| Compound | Case | Theory | Silicon–arsenic separation along the bond to the leaving group [Å] | Magnitude of the unstable-mode frequency [cm⁻¹] |
|---|---|---|---|---|
| second transition state in the aqueous cleavage of the Si-As bond of SiH2(OH)-AsH2 (a cluster model of arsenic-doped silicon) by HF with H3O⁺ | 3 further explicit waters, etchant at 1 mol/L, its parts already together, associative path; at this point: H transfer | B3LYP-D4/C-PCM | 2.396 | 897 |